Calculated properties

According to r2SCAN-D4/SMD//B3LYP-D4, the aqueous cleavage of the Hf-O bond of HfF3-OSi(OH)3 (a cluster model of a silicate of Hf) by water (3 further explicit waters, in pure water, hydrolysis) (remark: this method missed its lab check; includes the metal's uptake of water; the metal may hold too few waters; forms with a further bridge, which can be much lower, were left out) has a ΔGRC relative to isolated reactants (T = 25 °C) of -90.9 kJ mol⁻¹ and a G(product complex) − G(separated reactants) at 25 °C of -64.5 kJ mol⁻¹.
At the PBE0-D3(BJ)/SMD//B3LYP-D4 level, HF-induced splitting of TaO(OH)2-OTaO(OH)2 (Ta2O5 model cluster) at its Ta–O bond under aqueous conditions (explicit solvation by 3 further H2O, 1 mol dm⁻³ etchant, mechanism in which the metal first coordinates the new ligand) (remark: this method missed its lab check; includes the metal's uptake of water; the metal may hold too few waters; forms with a further bridge, which can be much lower, were left out) shows a ΔGRC relative to isolated reactants (T = 25 °C) of -32.3 kJ mol⁻¹, a relative Gibbs energy of TS1 (Ta-F formation, 25 °C, separated reactants taken as zero) of -10.3 kJ mol⁻¹, a free-energy difference at 25 °C (first intermediate, with the bond intact and a non-water entering group attached to the metal, minus separated reactants) of -101.5 kJ mol⁻¹, a free energy of the second transition state (2 hydrogen transfers) with respect to the isolated reactants at 25 °C of -38.0 kJ mol⁻¹, a free energy of intermediate 2, with the bond unbroken and a new non-aqua ligand on the metal centre, relative to the isolated reactants at 25 °C of -73.8 kJ mol⁻¹ and a Gibbs free energy of TS3 (Ta-O bond cleavage) relative to the separated reactants at 25 °C of -19.1 kJ mol⁻¹.
According to ωB97M-V/C-PCM//B3LYP-D4, the wet-etch step in which aqueous F⁻ breaks the Si-N bond of the SiCN cluster model Si(CH3)(OH)2-NHSiH3 (with 3 extra explicit water molecules and 1 M etchant, via an associative route) (remark: this method missed its lab check) has a ΔGRC relative to isolated reactants (T = 25 °C) of 18.4 kJ mol⁻¹, a relative Gibbs energy of TS1 (Si-F formation, 25 °C, separated reactants taken as zero) of 58.8 kJ mol⁻¹, a relative Gibbs energy of intermediate 1 (adduct, 25 °C, separated reactants = 0) of 43.3 kJ mol⁻¹, a Gibbs free energy of the second transition state (H transfer) relative to the separated reactants at 25 °C of 75.6 kJ mol⁻¹, a free energy of intermediate 2 (an adduct) with respect to the isolated reactants at 25 °C of 65.4 kJ mol⁻¹ and a G(product complex) − G(separated reactants) at 25 °C of -0.9 kJ mol⁻¹.
According to r2SCAN-D4/SMD//B3LYP-D4, OH⁻ attack on a Si(NH2)3-NHBH2 cluster representing SiBN with Si–N bond rupture in aqueous medium (with 3 extra explicit water molecules and 1 M etchant, via an associative route) (remark: this method missed its lab check) has a ΔGRC relative to isolated reactants (T = 25 °C) of 23.3 kJ mol⁻¹, a Gibbs energy of activation for TS1 measured from the separated reactants (Si-O formation and H transfer, 25 °C) of 60.8 kJ mol⁻¹, a Gibbs free energy of the intermediate (adduct) relative to the separated reactants at 25 °C of 24.5 kJ mol⁻¹, a G_rel of transition state 2 (H transfer and Si–N bond rupture, 25 °C, zero at the isolated reactants) of 62.4 kJ mol⁻¹ and a G(product complex) − G(separated reactants) at 25 °C of -43.3 kJ mol⁻¹.
According to ωB97M-V/C-PCM//B3LYP-D4, the aqueous cleavage of the Si-C bond of Si(OH)3-CH2SiH3 (a cluster model of SiC or SiCO) by OH⁻ (1 further explicit water, etchant at 1 mol/L, associative path) (remark: this method missed its lab check; with so few waters the separated reactants lie too high, so the etchant seems too reactive) has a ΔGRC relative to isolated reactants (T = 25 °C) of -33.2 kJ mol⁻¹, a Gibbs energy of activation for TS1 measured from the separated reactants (Si-O formation and H transfer, 25 °C) of 12.0 kJ mol⁻¹, a Gibbs free energy of the intermediate (adduct) relative to the separated reactants at 25 °C of -10.0 kJ mol⁻¹, a ΔG‡(TS2) with respect to the separated reactants for Si–C scission with H transfer at 25 °C of 45.5 kJ mol⁻¹ and a G(product complex) − G(separated reactants) at 25 °C of -108.5 kJ mol⁻¹.
At the ωB97M-V/SMD//B3LYP-D4 level, the aqueous cleavage of the Si-Si bond of Si(SiH3)(NH2)(OH)-SiH3 (a cluster model of silicon with nitrogen) by OH⁻ (with 3 extra explicit water molecules and 1 M etchant, via an associative route) (remark: this method missed its lab check) shows a ΔGRC relative to isolated reactants (T = 25 °C) of -7.4 kJ mol⁻¹, a relative Gibbs energy of TS1 (Si-O formation, 25 °C, separated reactants taken as zero) of 40.0 kJ mol⁻¹, a relative Gibbs energy of intermediate 1 (adduct, 25 °C, separated reactants = 0) of 10.5 kJ mol⁻¹, a ΔG(TS2, Si–Si cleavage) vs. separated reactants at 25 °C of 12.6 kJ mol⁻¹, a free energy of intermediate 2, with the bond cleaved and a new group on the centre, relative to the isolated reactants at 25 °C of -16.4 kJ mol⁻¹ and a ΔG(TS3, H transfer) vs. separated reactants at 25 °C of -7.8 kJ mol⁻¹.
According to PBE0-D3(BJ)/SMD//B3LYP-D4, the aqueous cleavage of the Si-O bond of Si(OH)3-OAs(OH)2 (a cluster model of arsenic-doped oxide) by OH⁻ (3 further explicit waters, etchant at 1 mol/L, associative path) (remark: this method missed its lab check) has a ΔGRC relative to isolated reactants (T = 25 °C) of -22.6 kJ mol⁻¹, a Gibbs energy of activation for TS1 measured from the separated reactants (Si-O formation and H transfer, 25 °C) of 22.8 kJ mol⁻¹, a Gibbs free energy of the intermediate (adduct) relative to the separated reactants at 25 °C of 10.4 kJ mol⁻¹, a Gibbs free energy change ΔG on going from the separated reactants to the second TS (Si–O scission) at 25 °C of 22.5 kJ mol⁻¹ and a G(product complex) − G(separated reactants) at 25 °C of -17.1 kJ mol⁻¹.
At the LC-ωPBE-D3(BJ)/SMD//B3LYP-D4 level, Si nitride Si-N bond cleavage by OH⁻ (SiH(OH)2-NHSiH3 cluster, aqueous phase) (with 3 extra explicit water molecules and 1 M etchant, via an associative route) (remark: this method missed its lab check) shows a ΔGRC relative to isolated reactants (T = 25 °C) of 0.0 kJ mol⁻¹, a Gibbs free energy of the first transition state (Si-O bond formation and 2 H transfers) relative to the separated reactants at 25 °C of 45.6 kJ mol⁻¹, a relative Gibbs energy of intermediate 1 (adduct, 25 °C, separated reactants = 0) of 20.6 kJ mol⁻¹, a Gibbs free energy of the second transition state (H transfer) relative to the separated reactants at 25 °C of 45.4 kJ mol⁻¹, a free energy of intermediate 2 (an adduct) with respect to the isolated reactants at 25 °C of 39.0 kJ mol⁻¹ and a G(product complex) − G(separated reactants) at 25 °C of -32.5 kJ mol⁻¹.